Simulation summary

RhSnS (P21/c, #14)
functional: DFT-r2SCAN
density: 7.47 g/cm^3
cohesion energy: 4.45 eV per atom

LuAlO3 (LuAP) (P63/mmc, #194)
functional: DFT-r2SCAN
density: 7.35 g/cm^3
energy above the convex hull of competing phases: 83 meV per atom
cohesion energy: 6.82 eV per atom
lab value: LuAlO3 (perovskite, Pnma): density 8.34 g/cm³ (single crystal)

CsAg3TiS4 (P-43m)
functional: r2SCAN+rVV10
density: 4.24 g/cm^3
energy above the convex hull of competing phases: 56 meV per atom
cohesion energy: 3.89 eV per atom

CaBiO2Br (I4mm)
functional: DFT-r2SCAN
density: 6.06 g/cm^3
energy above the convex hull of competing phases: 11 meV per atom
cohesion energy: 4.37 eV per atom

CsKFe2O4 (P2221, #17)
functional: DFT-r2SCAN
density: 4.23 g/cm^3
energy above the convex hull of competing phases: 7 meV per atom
cohesion energy: 4.56 eV per atom

Fe3O4 (iron(II,III) oxide) (Pmma, #51)
functional: DFT-r2SCAN
density: 5.16 g/cm^3
energy above the convex hull of competing phases: 48 meV per atom
cohesion energy: 5.21 eV per atom
DOS at the Fermi level: 0.33 per eV per atom
lab value: Fe3O4 (Fd-3m): cohesive energy 3364 kJ/mol (298.15 K, atomisation enthalpy at 298 K); Fe3O4 (magnetite, inverse spinel, Fd-3m): density 5.18 g/cm³

Ca2Cu3O6 (P2/m, #10)
functional: DFT-PBEsol
density: 4.42 g/cm^3
DOS at the Fermi level: 0.43 per eV per atom

TaW2N3 (P4/mmm, #123)
functional: DFT-r2SCAN
density: 13.81 g/cm^3
cohesion energy: 7.02 eV per atom
DOS at the Fermi level: 0.218 per eV per atom

Nb9O18I10 (C2/m), no spin
functional: r2SCAN+rVV10
density: 4.78 g/cm^3
cohesion energy: 5.57 eV per atom

Cs2NaLuCl6 (P-3m1, #164)
functional: r2SCAN+rVV10
density: 3.74 g/cm^3
energy above the convex hull of competing phases: 40 meV per atom
cohesion energy: 4.00 eV per atom

HfNF (P4/nmm, #129)
functional: DFT-PBE
density: 8.50 g/cm^3
energy above the convex hull of competing phases: 28 meV per atom
cohesion energy: 6.78 eV per atom

KLi4Br5 (Cmc21, #36)
functional: r2SCAN+rVV10
density: 2.80 g/cm^3
energy above the convex hull of competing phases: 41 meV per atom
cohesion energy: 3.23 eV per atom

hexagonal CoNiP (P-62m, #189)
functional: DFT-PBE
density: 7.60 g/cm^3
energy above the convex hull of competing phases: -42 meV per atom
cohesion energy: 5.00 eV per atom
DOS at the Fermi level: 0.33 per eV per atom

PbF3 (P42/mcm, #132)
functional: r2SCAN+rVV10
density: 7.03 g/cm^3
cohesion energy: 3.77 eV per atom

B2 HfRu (Pm-3m)
functional: DFT-r2SCAN
density: 13.77 g/cm^3
cohesion energy: 7.19 eV per atom
DOS at the Fermi level: 0.17 per eV per atom

Nb2O3 (niobium(III) oxide) (C2/c, #15)
functional: DFT-r2SCAN
density: 6.69 g/cm^3
cohesion energy: 6.68 eV per atom
DOS at the Fermi level: 0.37 per eV per atom